{"compound": "PbFe₂OS₂", "space_group": "Pmmn", "method": "LDA", "mean density of states in a window of roughly ±0.4 eV centred on EF [states/eV per atom]": 0.889, "spin polarization around the Fermi energy [%]": -3.02, "largest atomic spin magnetic moment [μ_B]": 2.289}
{"compound": "iron arsenide Fe₂As", "space_group": "P4/nmm", "method": "PBEsol", "net magnetic moment μ [μB per atom]": 1.06}
{"compound": "B2 MgTl", "space_group": "Pm-3m", "system": "+1.5% (001) biaxial strain", "method": "PET-MAD-S 1.6 (machine-learned potential)", "remark": "without LO-TO splitting", "highest Γ-point phonon frequency [1/cm]": 147}
{"compound": "Mn-Hg-Ga compound MnHg₂Ga₂", "space_group": "Fmmm", "system": "-2.4% (001) biaxial strain", "method": "PBE", "remark": "not the ground state", "mean density of states in a window of roughly ±0.2 eV centred on EF [states/eV per atom]": 0.476, "spin polarization around the Fermi energy [%]": -76.68, "largest atomic spin magnetic moment [μ_B]": 1.443}